the reaction Mo((CH3)3CN)2(C2H5)Cl* + H* → Mo((CH3)3CN)2Cl* + C2H6* on Mo(110) by r2SCAN+rVV10//rev-vdW-DF2 (remark: the same calculation in rev-vdW-DF2 missed its lab check; a bond is so stretched that an adsorbate may be little more than its pieces; the barrier may be far too high, as the path may not begin at the reactant's lowest pose) -> energy barrier measured from the isolated adsorbed reactants 1.16 eV